Computed values

We ran r²SCAN on LaRhTe (R3m) and found that its Fermi-level density of states normalized to its average on the emptier side is 0.25 and its average electronic DOS on the emptier side of EF is 0.53 per eV per atom.
We ran GGA-PBE on RbKIBr (Pmmn, orthorhombic) and found that its crystallographic density Dx is 2.50 g/cc, its formation energy with respect to competing phases is 48 meV per atom and its E_coh per atom is 2.68 eV atom⁻¹.
When Zr4PtSi4 (zirconium platinum silicide) (C2/m, monoclinic) is calculated with r²SCAN, the crystallographic density Dx is 7.19 g/cc, the formation energy with respect to competing phases is 10 meV per atom, the E_coh per atom is 6.29 eV atom⁻¹ and the N(EF) is 0.53 per eV per atom.
When KB2O3F (P-3) is calculated with r²SCAN, the B0 is 53 GPa.
We ran r2SCAN+U on MnB2O4 (C2221, orthorhombic) and found that its largest atomic magnetic moment is 4.14 Bohr magnetons, its saturation magnetization is 0.00 T and its E(lowest non-FM order) − E(FM) is -20.3 meV per magnetic atom.
We ran r²SCAN on LiCoN (lithium cobalt nitride) (Pnma, orthorhombic) and found that its magnetization M is 0.00 μB/atom.
We ran r²SCAN on NdCu2Ge2 (neodymium copper germanide) (I4/mmm, tetragonal) and found that its mean atomic volume is 17.4 Å3/atom.
When LaYSc2O6 (lanthanum yttrium scandium oxide) (Pmn21, orthorhombic) is calculated with GGA-PBE, the formation energy is -3.51 eV atom⁻¹.
We ran GGA-PBE on the Li-Mn-Ni-Sn compound LiMnNiSn (F-43m, cubic) and found that its magnetization M is 1.00 μB/atom.
When BiAlBr6 (bismuth aluminum bromide) (C2/m, monoclinic) is calculated with r2SCAN+D4, the crystallographic density Dx is 4.19 g/cc and the formation energy with respect to competing phases is 27 meV per atom.
We ran HSE on monoclinic sodium azide and found that its calculated Eg is 5.43 eV.
When EuPt2Sb2 (europium platinum antimonide) (P4/nmm, tetragonal) is calculated with r²SCAN, the largest atomic magnetic moment is 6.85 Bohr magnetons, the saturation magnetization is 0.00 T, the magnitude of the spin polarization at the Fermi level is 0.0 % and the E(lowest non-FM order) − E(FM) is -8 meV per magnetic atom.
When the Ta-Nb-Re-Os compound TaNb3Re3Os2 (I4mm, tetragonal) is calculated with r²SCAN, the crystallographic density Dx is 16.11 g/cc, the formation energy with respect to competing phases is 96 meV per atom, the E_coh per atom is 7.58 eV atom⁻¹ and the N(EF) is 0.46 per eV per atom.
When RbNbBr6 (F-43m) is calculated with HSEsol, the calculated direct band gap is 2.31 eV, the crystallographic density Dx is 3.77 g/cc and the formation energy with respect to competing phases is 5 meV per atom.
When the Sc-Zr-Pt-In compound ScZrPt2In (P42/mnm, tetragonal) is calculated with r²SCAN, the formation energy is -1.11 eV atom⁻¹.
When the Mn-Pd compound MnPd2 (Pnma, orthorhombic) is calculated with GGA-PBE, the mean atomic volume is 15.0 Å3/atom.